AlCl5Y4(0 1 0) slab [C2/m], film 7.5 angstroms in thickness by HISS -> electron affinity 2.5 eV